Calculated properties

When a hexagonal wurtzite AlN(0001) slab between the Ti-terminated (111) surfaces of two TiN electrodes shorted together (8 cation planes thick, rock-salt TiN strained to fit the film, abrupt single-domain model, with 1 N added for each outermost cation at its top interface) is calculated with LDA on r2SCAN+rVV10 geometries (remark: not checked against measurements; an electrode reconstructed; such voltages were far off in lab checks, mostly with the wrong sign), the built-in potential V_bi (n-type Schottky barrier at the top electrode minus that at the bottom, at D = 0) is 1.01 V.

When (001)-oriented polar orthorhombic Hf₀.₅Zr₀.₅O₂ (space group Pca2_1) between short-circuited titanium-terminated TiN(111) electrodes (8 cation planes thick, ordered alloy, rock-salt TiN strained to fit the film, abrupt single-domain model, polarization counted from cubic fluorite, with 1/2 O added for each outermost cation at its top interface) is calculated with r2SCAN+rVV10 (remark: not checked against measurements; electrons in the film probably pin an interface's barrier; such voltages were far off in lab checks, mostly with the wrong sign), the built-in potential V_bi (n-type Schottky barrier at the top electrode minus that at the bottom, at D = 0) is -0.01 V.